compound	space group	system	experiment	method	remark	VBM depth below vacuum [eV]
monoclinic BInN<sub>4</sub>Sc<sub>2</sub>(010)	Cm	3.4 Å film	-	GGA-PBE	doubtful: the cells may differ in a second way, such as a distortion that only some of them made, so their differences needn't come from the stated change	4.90
orthorhombic MgO<sub>2</sub>Zn(100)	Pmn2<sub>1</sub>	5.0 Å film	-	GGA-PBE	-	5.67
orthorhombic O<sub>4</sub>TiW(100)	Pmn2<sub>1</sub>	5.7 Å film	-	GGA-PBEsol	-	4.22
monoclinic Cl<sub>2</sub>NbS<sub>2</sub>	C2/m	two-dimensional structure, 2 layers	-	PBE+D3(BJ)	-	5.54
h-MgO(10-10)	-	18.1 Å film	MgO (Fm-3m): ionisation energy = 6.7 eV (MIES)	RPBE	-	5.04
phenacite-type Ge<sub>3</sub>N<sub>4</sub>(0001)	-	7.8 Å film	-	r²SCAN+D3(BJ)	-	6.19
rhombohedral AlInO<sub>4</sub>Zn(11-20)	R3m	8.2 Å film	-	HSE03	-	6.87
anatase O<sub>2</sub>Ti(110)	I4<sub>1</sub>/amd	5.3 Å film	O2Ti (anatase, I41/amd): ionisation energy = 7.3 eV (valence band maximum relative to vacuum)	GGA-PBE	-	7.22
trigonal GaInSe<sub>2</sub>	P3m1	two-dimensional structure, 2 layers	-	LDA	-	5.81
monoclinic ordered InTe0.5Se0.25S0.25	Cm	free-standing 2D crystal, 1 layer	-	HSE06@PBE	doubtful	5.59
rhombohedral GaGeTe	R-3m	two-dimensional structure, 1 layer	-	HSE	-	5.35
trigonal MgS<sub>2</sub>Se<sub>2</sub>Zn<sub>3</sub>(11-20)	P3m1	6.0 Å film	-	PW91	-	6.04
orthorhombic Al<sub>2</sub>As<sub>3</sub>In(010)	Imm2	12.4 Å film	-	SCAN	-	5.36
monoclinic BiBrCdS<sub>2</sub>(010)	C2/m	8.0 Å film	-	GGA-PBEsol	-	6.15
Li2TaNbO6	Amm2	(010) surface, 6.6 Å film	-	GGA-PBEsol	-	7.84
monoclinic MoSTe	Cm	two-dimensional structure, 3 layers	-	PBE+D3(BJ)	doubtful	4.81